DFT results

PBE0-D3(BJ)//ωB97X-D3(BJ) run on gas-phase dissociative electron attachment e⁻ + Sb(vinyl)Cl2 → SbCl2⁻ + C2H3 (remark: not checked against measurements; a ground state's spin is unsure) finished: thermodynamic threshold (T = 0 K) = 0.96 eV
HSE06 ΔSCF on r2SCAN+rVV10 geometries run on adsorbate-free Si(100) with buckled Si-Si dimers in a p(2×2) arrangement, Cl atom (in Cl2OW; bonded to W; one of 2 alike) of reacted WOCl4 (split into Cl2OW (on Si) and 2 × Cl (on Si)), coverage 0.85 per nm² (remark: its lab check passed, but had no case like this; other products may be lower; less sure, as electrons probably drifted into a level that the hole pulls down) finished: chlorine 2p3/2 ionisation energy referred to the adsorbate-free surface's vacuum level after calibration against a single measured line = 204.34 eV
RPBE//r2SCAN+rVV10 run on rearranged form of amorphous Al2O3 with OH, after replacing 5.4 OH per nm² by Cl, removal of one surface atom as AlCl3(g), 1.11 nm² cell (remark: not checked against measurements; a rebuilt layer, which a real surface needn't reach; an upper bound; one patch of a glass that a learned potential made) finished: lowest-energy removal cost among the sites examined, any ligands taken off the surface = 3.36 eV
r2SCAN+rVV10 run on Sr single atom on pristine 1T-phase ZrS2 monolayer, free-standing, at the transition state for passing through finished: energy cost of deforming the sheet = 5.23 eV
r2SCAN on r2SCAN+rVV10 geometries run on a-SiCN:H (39 at.% H, Si36N22C28H54), reaction Si-C + H2 → Si-H + H-C of one molecule with one Si-C bond, at one 1.85 Å bond picked as typical, with the attacked Si bonded to 1 H, 1 N and 2 C, and the leaving C to 1 H and 3 Si at angles of 106°, 110° and 116° to the bond (remark: barely checked against measurements; the glass is a bond-switching model; other bonds change too; probably about 0.2 eV too low, to judge by coupled cluster on molecules) finished: E_TS (vs. free gas + empty glass) = 3.22 eV, transition-state energy above the molecule's lowest state beside the bond = 3.22 eV
harmonic transition-state theory on rev-vdW-DF2 run on CH3N(C)CH3(ads) → N(CH3)2(ads) + C(ads) on mixed-terminated (Al/Ni) NiAl(110) (remark: this method missed its lab check on barriers) finished: log10(k_f/s⁻¹) at 200 °C = 2.4, log10(k_f/s⁻¹) at 300 °C = 4.0, log10(k_f/s⁻¹) at 400 °C = 5.2, log10 of the backward rate constant in site⁻¹ s⁻¹ at 300 °C and unit coverages = 7.2
RPBE on rev-vdW-DF2 geometries run on single Na atom on freestanding pristine monolayer NbS2 in the 1H phase (remark: not checked against measurements) finished: trans-sheet penetration energy barrier measured from the as-landed position = 5.56 eV
optB88-vdW//rev-vdW-DF2 run on the reaction Ru(Me-amd)(CO)2* → Ru(CO)2* + Me-amd* on Ru(10-11), Me-amd: N,N'-dimethylacetamidinate (remark: the same calculation in rev-vdW-DF2 missed its lab check) finished: energy barrier for the surface reaction from the adsorbed initial state = 0.55 eV